RaPd2Ga2 in C2/c by r2SCAN => γ (most stable face and termination) 0.31 J/m^2, WF of the most easily formed facet in its most stable termination 2.08 eV
La2C2Cl in C2/m by r2SCAN+rVV10 => γ (most stable face and termination) 0.54 J/m^2, WF of the most easily formed facet in its most stable termination 2.57 eV
Ga₃PdAc in No. 63 by r2SCAN => γ (most stable face and termination) 0.88 J/m^2, WF of the most easily formed facet in its most stable termination 3.73 eV
YBaS₂ in No. 166 by r2SCAN => γ (most stable face and termination) 0.54 J/m^2, WF of the most easily formed facet in its most stable termination 1.76 eV